a 3-atom Re cluster on monolayer 1T-HfS2, lowest flat-lying form
functional: r2SCAN+rVV10
shortest Re-Re internuclear distance in the cluster: 2.34 angstrom
distance to the nearest surface S atom: 2.19 angstrom
Q_Bader of the cluster: 0.77 e
μ_spin(cluster), Hirshfeld: 0.7 Bohr magnetons
E_adh, frozen free-cluster reference (positive = bound): 6.34 eV

a 5-atom Re cluster on bare GaAs(110), lowest heaped or upright form
functional: r2SCAN+rVV10
shortest Re-Re internuclear distance in the cluster: 2.29 angstrom
distance to the nearest surface Ga atom: 2.39 angstrom
Q_Bader of the cluster: 0.54 e
μ_spin(cluster), Hirshfeld: 0.8 Bohr magnetons
E_adh, frozen free-cluster reference (positive = bound): 11.78 eV